First-principles data

- the reaction CH3CH2CH2CH3* → CH3CH2CH2CH2* + H* on Si-terminated C49-TiSi2(021) (axes a < c < b): RPBE//rev-vdW-DF2 (remark: not checked against measurements) reaction energy relative to isolated adsorbed species, without coadsorbate interactions -0.01 eV
- COS/Ru(0001), clean surface, non-dissociative adsorption, θ = 0.99 nm⁻²: rev-vdW-DF2 (remark: the same calculation in r2SCAN+rVV10 missed its lab check; at best metastable, as a reacted form is lower in r2SCAN+rVV10) adsorption energy, defined as E(adsorbate/surface) − E(surface) − E(free adsorbate) -0.66 eV
- polar orthorhombic (Pca21) HfO2 with La on 12.5% of the cation sites and F on 6.25% of the anion sites, stress-free, one quasi-random Hf28La4O60F4 cell, uniform polarization reversal with oxygen crossing the cation planes, through Pbcm: r²SCAN+rVV10 transition-state volume per cation 34.27 Å^3, computed bandgap (at the transition state) 4.41 eV
- diamond (C), Te_C: DD-RSH-CAM ZPL energy for hole capture by the +1 charge state 3.32 eV, d_FC (hole capture, initial charge state +1) 0.57 eV, ⟨ħω⟩ (h⁺ capture, initial q = +1) 95 meV, Huang–Rhys factor S (lower bound, hole capture, q = +1) 6.0, classical NMP hole-capture barrier (initial charge state +1) 3.29 eV, emission peak energy for radiative hole capture in charge state +1 2.75 eV
- the reaction BCl3* → BCl2* + Cl* on Rh(211): rev-vdW-DF2 (remark: not checked against measurements) reaction energy relative to isolated adsorbed species, without coadsorbate interactions -0.94 eV
- 4H-SiC, C_Si-F_C associate, charge-state-specific ground-state geometry: HSE06 (remark: not checked against measurements) Ω_rel at q = 0 -2.6 Å^3, slope of the defect formation energy versus biaxial strain in the (001) plane (tensile positive) for charge state 0 164 meV/%, rate of change of the formation energy with uniaxial-stress tensile strain along [100], q = 0, lowest value over orientations -30 meV/%, rate of change of the formation energy with uniaxial-stress tensile strain along [100], q = 0, highest value over orientations 256 meV/%
- Ta substituting for Rh at the Σ5 (310)[001] symmetric tilt grain boundary in CsCl-type RhAl, one solute atom per 0.84 nm²: r2SCAN (remark: not checked against measurements) Rice-Wang change in cleavage work per impurity atom (negative when embrittling), impurity left in place on cleavage 0.81 eV, ΔW_sep per unit area, no solute redistribution after cleavage 0.15 J/m², solute segregation energy to the free surface of RhAl, substitutional bulk reference, no migration to another surface site after cleavage (negative favours segregation) -1.18 eV
- Sn(NMe2)4 adsorbed on bare NiSi(010), in the setting Pnma, whose b is the shortest axis, non-dissociative adsorption, θ = 0.44 nm⁻²: rev-vdW-DF2 (remark: not checked against measurements; the thin slab distorts; the surface is metastable, as it has a lower form; at best metastable, as a reacted form is lower in r2SCAN+rVV10) adsorption energy, defined as E(adsorbate/surface) − E(surface) − E(free adsorbate) -2.43 eV